Calculated properties

HSE06 gives PbCl2 (space group Fm-3m, cubic) a net moment of 0.00 μB/atom.